Calculated properties

formula  system  functional  remark  net Ru atom uptake per ALD cycle at 100 °C [atoms/nm²]
thermal ALD of Ru on Ru(0001) from RuCl4, then Si2H6  doses: 10 Pa for 2 s then 100 Pa for 10 s, with 5 s purges  a mean-field microkinetic model on r2SCAN+rVV10//rev-vdW-DF2 (worse than guessing on published processes)  this model missed its lab check; some by-products' volatility is assumed; the precursor may be bound too weakly, as this method favours another spin; self-limited growth, with solid Ru2Si3 favoured  4.2